Calculated properties

At the PET-OMat-S (machine-learned potential) level, rhombohedral AlZnPSe (space group R3m, No. 160) shows a shear modulus (Hill average) of 37.56 GPa, a Young's modulus (Hill average) of 95.19 GPa, an elastic constant C11 of 124.7 GPa, an elastic constant C12 of 42.89 GPa, an elastic constant C13 of 35.36 GPa and an elastic constant C33 of 136.5 GPa.
At the DFT-LDA level, orthorhombic Sc₃SbSe₂ (space group Immm, No. 71) (at 0.5 GPa) shows a lowest optical phonon at the zone centre (negative if imaginary) of 72.72 cm⁻¹.
According to HSE06 hybrid DFT, tetragonal Al₂S₃ (space group I4₁md, No. 109) (on the lattice of Ga2S3) has a theoretical smallest direct gap of 4.298 eV. When unstrained Al2S3 (α, P61) is measured, the band gap is 4.1 eV (300 K).
According to DFT (PBEsol), Rb3ClBr2 (space group P-3m1) (remark: without LO-TO splitting) has a top optical phonon of 134 cm⁻¹.